Computed values

PBEsol run on β-Si3N4(0001) with 6.0 NH2 and 6.0 NH per nm², band of the antisymmetric N-H stretch of weakly hydrogen-bonded NH2 bonded to Si (6 modes per cell) at the reacting site before the step N-H* + HfBr4 → N-HfBr3* + HBr, 1.5 nm² cell (remark: not checked against measurements) finished: IR intensity per cell from the dynamic dipole normal to the surface = 46 km/mol
rev-vdW-DF2 run on uncovered (0001) face of ruthenium, band of the symmetric Mo-O stretch of O bonded to Mo and Ru (one mode per cell) at the reacting site before the step MoO2Cl* → MoO2* + Cl* (earlier: MoO2Cl2 dissociates at its bond to Cl), 1.0 nm² surface cell (remark: not checked against measurements) finished: IR intensity per cell from the dynamic dipole normal to the surface = 1.0 km/mol
r2SCAN+rVV10 run on alpha-cristobalite SiO₂ (101) surface carrying 4.9 × 10¹⁴ single silanols/cm², band of the antisymmetric N-C stretch of CH3 bonded to N (3 modes per cell) at the reacting site after the step B-O-H* + Hf(NMe2)4 → B-O-Hf(NMe2)3* + HNMe2 (earlier: BCl3 binds at O-H and loses Cl as HCl, then H2O replaces the grafted group's Cl with OH, releasing HCl (twice)), 1.6 nm² surface cell (remark: not checked against measurements; the product may have lower forms) finished: IR intensity per cell from the dynamic dipole normal to the surface = 23 km/mol
r2SCAN+rVV10 run on otherwise H-covered Si(001)-2×1, band of the symmetric Si-H stretch of SiH3 bonded to Si (one mode per cell) at the reacting site after the step Si2H6(g) → SiH3* + SiH3* (at the two atoms of one dimer (bare Si and bare Ge)), 2.4 nm² cell (remark: not checked against measurements; the product may have lower forms) finished: IR intensity per cell from the dynamic dipole normal to the surface = 15 km/mol
rev-vdW-DF2 run on hydroxylated monoclinic HfO₂(1̄11) with terminal and bridging OH densities of 2.3 and 2.3 nm⁻² respectively, band of the symmetric C-H stretch of CH2 bonded to C and Si (one mode per cell) at the reacting site after the step O-H* + Si(nPr)Cl3 → O-Si(nPr)Cl2* + HCl, 1.3 nm² surface cell (remark: not checked against measurements; the product may have lower forms) finished: IR intensity per cell from the dynamic dipole normal to the surface = 0.0 km/mol
rev-vdW-DF2 run on amorphous InGaZnO4 with 6.9 OH per nm², band of the Si-N stretch of NH bonded to C and Si (mixed with the rock of SiH2 bonded to N and O; one mode per cell) at the reacting site before the step O-H* + O-SiH2(NHtBu)* → (O)2SiH2* + tBuNH2 (earlier: SiH2(NHtBu)2 binds at O-H and loses NHtBu as tBuNH2), 1.2 nm² cell (remark: not checked against measurements; one small patch, and a learned potential made the glass) finished: IR intensity per cell from the dynamic dipole normal to the surface = 4.9 km/mol
r2SCAN+rVV10 run on uncovered (110) face of molybdenum, band of the rock of NH2 bonded to Mo and N (mixed with the twist of NH2 bonded to Mo and N; bend of NH bonded to two Mo and N; one mode per cell) at the reacting site after the step N2H4 → NHNH2* + H* (N2H4 dissociates at a bond to H), 1.1 nm² surface cell (remark: not checked against measurements; the product may have lower forms) finished: IR intensity per cell from the dynamic dipole normal to the surface = 0.1 km/mol
r2SCAN+rVV10 run on hydroxylated α-Al₂O₃(0001) surface with 15.3 bridging OH groups per nm², band of the O-H stretch of weakly hydrogen-bonded OH bonded to two Al (the higher in wavenumber of 2 such; one mode per cell) at the reacting site before the step O-H* + O-SiMe2(NMe2)* → (O)2SiMe2* + HNMe2 (earlier: SiMe2(NMe2)2 binds at O-H and loses NMe2 as HNMe2), 1.4 nm² surface cell (remark: not checked against measurements) finished: IR intensity per cell from the dynamic dipole normal to the surface = 37 km/mol